Calculated properties

| Compound | Symmetry | System | Theory | Remark | Result |
|---|---|---|---|---|---|
| Ni monomer at a close-packed step on Ag(100) | - | - | transition-state theory on r2SCAN+rVV10 | this method missed its lab check on barriers; the adatom is metastable, as it's lower once it enters or rearranges the surface; functionals disagree on its spin | edge-diffusion jump rate per path along the base of the step at 25 °C 94000 s⁻¹; edge-diffusion jump rate per path along the base of the step at 100 °C 3.2e+06 s⁻¹; edge-diffusion jump rate per path along the base of the step at 250 °C 1.9e+08 s⁻¹; edge-diffusion jump rate per path along the base of the step at 400 °C 1.7e+09 s⁻¹ |
| ordered Ga0.25Al0.75P | P-43m, cubic | platinum at the aluminum position, atomically ordered alloy, growth limit most favourable to defect formation, platinum and aluminum chemical potentials of -1.29 and -0.95 eV, respectively, measured from the elements | r2SCAN with HSE06 band edges | not checked against measurements | formation energy at the VBM for charge state +2 1.91 eV; formation energy at the VBM for charge state +1 2.10 eV; formation energy at the VBM for charge state 0 2.84 eV; formation energy at the VBM for charge state -1 4.11 eV; formation energy at the VBM for charge state -2 6.16 eV; defect formation energy E^f for a mid-gap Fermi level 2.84 eV |
| 3/4-ML F-covered GaN(0001) (ML = one F per top Ga) | - | etch step *GaF + HCl(g) → *GaF-Cl + H (on 1 N), where Cl is shared with Ga (HCl splitting its H-Cl bond), 1.05 nm² cell, Ga site starting with one 1.77 Å bond to F and 1.95, 1.97 and 1.97 Å bonds to N | r2SCAN+rVV10 | other bonds change too; the polar slab has an unscreened field | zero-point correction to ΔEr, infinitely separated reactants to product 0.16 eV |
| cobalt disilicide (CoSi2) | Fm-3m, cubic | fluorite structure, (110)[1-10] shear, other stress components relaxed | DFT-PBEsol | past the first instability in r2SCAN | true shear stress at a shear strain of 42% 26.3 GPa; true shear stress at a shear strain of 45.5% 27.7 GPa; true shear stress at a shear strain of 49% 28.5 GPa; true shear stress at a shear strain of 52.5% 28.1 GPa; true shear stress at a shear strain of 56% 26.6 GPa |
| bilayer of GaSe-type Ga2SSe (Se-Ga-Ga-S from the bottom) on PtSe2 midway between AbC AccA and AbC BaaB stacking | - | stacking order: bottom → top, anions: uppercase, in-plane lattices: strained to match | rev-vdW-DF2 | not checked against measurements | potential step (top vacuum minus bottom vacuum) -95.2 mV |
| amorphous multicomponent oxide with In, Ga and Zn cations in a mole ratio of 3:2:1 | - | In atom (bonded to 6 O; 3.74 Å from the defect) at an O vacancy with one H 6.8 Å away (charge +1; as H on metal; the missing O was bonded to 2 In, 1 Ga and 1 Zn; the metals nearest to the vacant site are Zn at 1.9 Å, In at 1.9 Å, Ga at 2.3 Å, In at 2.5 Å and In at 3.4 Å) | DFT-r2SCAN | such values missed their lab check, which had only other elements; a learned potential made the glass; includes a lasting rearrangement of the glass | C_Q(¹¹⁵In) 209 MHz; EFG asymmetry parameter η 0.79 |
| reaction Mo(CH2CHCH2)Cp(CO)2* → Mo(CH2CHCH2)Cp(CO)* + CO* on Mo(110) precovered with 11.4 H per nm² | - | 1.75 nm² surface supercell | harmonic transition-state theory on r2SCAN+rVV10//rev-vdW-DF2 | the same calculation in rev-vdW-DF2 missed its lab check on clean surfaces' barriers; an adsorbed state may be short-lived; the barrier may be far too high, as the top wasn't joined to the reactant; no saddle, as the path falls straight to the products; may be too fast, as any rise to the separated fragments isn't counted | log10 of the forward rate constant in s⁻¹ at 200 °C 7.1; log10 of the forward rate constant in s⁻¹ at 300 °C 8.3; log10 of the forward rate constant in s⁻¹ at 400 °C 9.1 |
| amorphous In-Ga-Zn oxide (In:Ga:Zn = 1:3:6) | - | O atom (bonded to 2 Ga and 1 Zn at 1.81 to 1.98 Å), defect-free, quenched sample 8 | LAK on r2SCAN geometries | such values missed their lab check; a learned potential made the glass | NQCC C_Q for ¹⁷O 4.54 MHz |